Simulation summary

InGaO$_{3}$ in Cm, neutral point defect $\mathrm{V_{In}}$ (4-fold site), 30 atoms/cell
functional: PBEsol
average outward displacement of the defect's nearest neighbors: 0.055 Å
maximum displacement of a host atom from its unrelaxed position: 0.297 Å